First-principles data

| crystal | space group | functional | remark | ΔH_mix relative to ScZr2NbC4 (Imma) and ScTi2NbC4 (Imma) [meV atom⁻¹] |
|---|---|---|---|---|
| Sc2ZrTi3Nb2C8 | C2/m | HSE12s+SOC | doubtful: it includes the strain energy of another functional's geometry | 31.12 |